Calculated properties

When B2 adsorbed on the Al-terminated θ-CuAl2(001) surface is calculated with optB88-vdW//rev-vdW-DF2 (remark: the same calculation in rev-vdW-DF2 missed its lab check), the formation energy referenced to gas-phase BH3 and H2 is -0.83 eV. We ran LAK + Boltzmann transport with a constant mean free path on Rh2LaP2 (P4/nmm, No. 129) (r2SCAN-relaxed structure) (remark: not checked against measurements) and found that its transverse orbital magnetoresistance Δρ/ρ at Bλ = 100 T nm (averaged over three axes) is 1.4 %, its transverse orbital magnetoresistance Δρ/ρ at Bλ = 1000 T nm (averaged over three axes) is 39 %, its longitudinal orbital magnetoresistance Δρ/ρ at Bℓ = 100 T nm, averaged over three axes is 0.83 % and its longitudinal orbital magnetoresistance Δρ/ρ at Bℓ = 1000 T nm, averaged over three axes is 14 %.